Compound  Space group  Functional  E_mix (ref. Ag2GeTe3 and Ag2SiTe3, both Imm2) [meV/atom]
monoclinic Ag4SiGeTe6  Cm, No. 8  r2SCAN  -1.313